Task: estimate the r²SCAN+rVV10 result for cubic cesium antimonide(311) (remark: may be polar).
Answer: surface energy per unit area 0.32 J m-2

Q: What does r²SCAN give for Ti3(CN2)4 [P63/mmc]?
A: The cell volume per atom is 11.1 Å^3/atom.